Simulation summary

crystal; space group; case; method; result; measured
In₃Al₂BiSb₄; R3m, no. 160; (112̄0) facet; r2SCAN+rVV10; E_vac − E_VBM 4.77 eV; -
TiV₅C₆; C2/m, no. 12; -; anisotropic Eliashberg theory in r2SCAN; r2SCAN superconducting critical temperature from the anisotropic Eliashberg equations 16.3 K; -
K2ZnV2O7; P-421m; temperature: 300; HSE06; "κL along the highest-κL direction (BTE, HSE06, 300 K) 1.14 W/(m K); mean lattice contribution to the thermal conductivity at room temperature with all elements monoisotopic (Boltzmann equation, HSE06) 0.96 W/(m K); four-phonon scattering fraction for heat-carrying phonons at room temperature (BTE, HSE06) 25.5 %; cutoff MFP giving half of the total lattice thermal conductivity at room temperature by the BTE with the HSE06 hybrid functional 9.1 nm; κL along a at room temperature (HSE06, BTE) 1.14 W/(m K); κph,b (300 K, HSE06 BTE) 1.14 W/(m K)"; -
Al₂HfO₅; Cmcm, no. 63; -; r2SCAN; "density ρ 5.87 g/cm³; E_compound − E_competing phases 96 meV per atom; cohesive energy 6.87 eV per atom"; -
Y₄Cu₂O₇; C2/m, no. 12; (110) facet; r2SCAN+U; surface energy per unit area 0.74 J m⁻²; -
DyNiSn₄; Cmmm, no. 65; -; r2SCAN; "shear modulus G 33 GPa; Young's modulus E 85 GPa"; -
barite (BaSO₄); -; -; r2SCAN; "density ρ 4.45 g/cm³; E_compound − E_competing phases -156 meV per atom; cohesive energy 5.15 eV per atom"; density 4.5 g/cm³ (orthorhombic, 298 K), cohesive energy 2929 kJ/mol (298 K, standard enthalpy of atomisation)
GdSiBO5; P21/c; -; HSE06; "calculated direct gap Eg^dir 6.88 eV; calculated SOC-corrected band gap 6.66 eV"; -
As₂S₃; P6₃cm, no. 185; -; r2SCAN+rVV10; "density ρ 3.19 g/cm³; E_compound − E_competing phases 26 meV per atom; cohesive energy 3.22 eV per atom"; "As2S3 (orpiment, P21/c): density 3.5 g/cm³; As2S3 (phase not stated): cohesive energy 3.32 eV per atom (heats of formation)"
PtSe; P4₂/mmc, no. 131; -; r2SCAN+D4; cell volume per atom 21.4 Å³/atom; -
Sc₄RhPt₃; Im3̄m, no. 229; spin-orbit: if heavy; Ziman's formula (on r2SCAN's electron-phonon coupling, with PBEsol's spin-orbit correction); phonon-limited TCR at room temperature (r2SCAN, including any SOC correction) 0.343 % per K; -
NiPtO4; P4122; temperature: 300, grain: 50; r2SCAN+U; "lattice thermal conductivity along the most conductive direction at room temperature (BTE, r2SCAN+U) 52.93 W/(m K); r2SCAN+U BTE mean phonon thermal conductivity at room temperature neglecting phonon-isotope scattering 54.09 W/(m K); Γ_4ph/Γ_total of heat-carrying phonons at room temperature (r2SCAN+U, BTE) 2.0 %; MFP above which phonons contribute half of κL at room temperature from the Boltzmann transport equation with r²SCAN+U 247.4 nm; κL along a at room temperature (BTE, r2SCAN+U) 50.77 W/(m K); lattice contribution to the thermal conductivity along b at room temperature (Peierls–Boltzmann equation, r2SCAN with a Hubbard U correction) 50.77 W/(m K)"; -